With GGA-PBEsol, we obtain for BaAgBi (space group P63/mmc) an enthalpy of formation of -0.68 eV/atom.
With GGA-PBE, we obtain for Bi₂S₂Te (space group I4₁md) a hole effective mass (harmonic mean over directions) of 1.725 m₀.
Calculations on A-La₂O₃ (+0.75% (101̄0) biaxial strain) with GGA-PBEsol (remark: doubtful) yield a conduction-band effective mass of 1.30 m₀.
With GGA-PBEsol, we obtain for ZnGeN₂ (space group P3m1) (+2.25% (0001) biaxial strain) a lattice parameter a of 3.243 angstrom, a unit-cell edge length c of 5.232 angstrom, a calculated density of 5.783 g/cm³, a mean distance to the closest neighbouring atom of 1.891 angstrom, a first-shell N bond distance (max.) of 2.081 angstrom and a perpendicular strain ε⊥ along the (0001) normal of -1.070 %.